Calculated properties

Crystal & Symmetry & System & Theory & Remark & Result \\
\hline
Y5Ni2Sn intermetallic & Fmmm & neutral tin vacancy, calculated in a cell of 32 atoms & DFT (PBEsol) & - & average DOS within approximately ±0.4 eV of the Fermi level 1.046 states/eV per atom \\
Ti5CN4 & I4/mmm & neutral C vacancy, 50-atom cell & hybrid DFT (HSE06) & - & average DOS within approximately ±0.4 eV of the Fermi level 0.318 states/eV per atom \\
palladium silver sulfide Pd3Ag2S & P4132 & neutral palladium-on-sulfur antisite, calculated in a cell of 24 atoms & MS-PBEl & - & average DOS within approximately ±0.4 eV of the Fermi level 0.417 states/eV per atom \\
Co7Ni2Cu intermetallic & P3m1 & palladium-on-nickel substitution (site 2 of 2), 25% Pd doping & DFT (r2SCAN) & - & average DOS within approximately ±0.4 eV of the Fermi level 0.724 states/eV per atom; DOS spin polarization near EF -62.42 %; net spin magnetization integrated over the cell 27.48 μB; largest single-site spin moment (m_max) 1.946 μB \\
molybdenum platinum silicide Mo12PtSi3 & Pmmm & neutral molybdenum vacancy (site 5 of 5), calculated in a cell of 32 atoms & HISS & - & average DOS within approximately ±0.4 eV of the Fermi level 0.430 states/eV per atom \\
Heusler InAu2Er & - & neutral indium vacancy, calculated in a cell of 32 atoms & DFT (r2SCAN) & - & average DOS within approximately ±0.4 eV of the Fermi level 1.156 states/eV per atom; DOS spin polarization near EF -65.68 %; net spin magnetization integrated over the cell 22.85 μB; largest single-site spin moment (m_max) 2.773 μB \\
WTaCN & P-6m2 & neutral tungsten vacancy (next to 6 C), calculated in a cell of 32 atoms & DFT-LDA & - & average DOS within approximately ±0.4 eV of the Fermi level 0.256 states/eV per atom \\
Mg2La4IrRh5Ga8 & Fmm2 & - & DFT (PBEsol) & doubtful: the cells may differ in a second way, such as a distortion that only some of them made, so their differences needn't come from the stated change & average DOS within approximately ±0.4 eV of the Fermi level 0.685 states/eV per atom \\
palladium silver thallium chloride PdAgTl2Cl6 & Fm-3m & neutral silver vacancy, calculated in a cell of 40 atoms & MGGAC & doubtful & average DOS within approximately ±0.4 eV of the Fermi level 0.201 states/eV per atom \\
Mo2STe3 & Pm & - & DFT-LDA & - & average DOS within approximately ±0.4 eV of the Fermi level 0.369 states/eV per atom \\
TiNi2Cu intermetallic & Pmmn & - & hybrid DFT (HSE06) & - & average DOS within approximately ±0.4 eV of the Fermi level 0.377 states/eV per atom \\
Mg2PdAu4Zn intermetallic & P4/mmm & mercury-on-gold substitution, 1/16 substitution & DFT (PBEsol) & - & average DOS within approximately ±0.4 eV of the Fermi level 0.300 states/eV per atom \\